| Crystal | Symmetry | Case | Functional | Bulk modulus B [GPa] | observed |
|---|---|---|---|---|---|
| V | Im-3m | - | DFT-PBEsol | 198 | bulk modulus = 161.9 GPa (298 K) |
| In2AlP2As | P3m1, No. 156 | - | GFN1-xTB (tight binding) | 64 | - |
| Na2IBr | P4/mmm, No. 123 | - | DFT-PBEsol | 19 | - |
| ScInN2 | P4/mmm | 1 + 1 superlattice | DFT-PBEsol | 194 | - |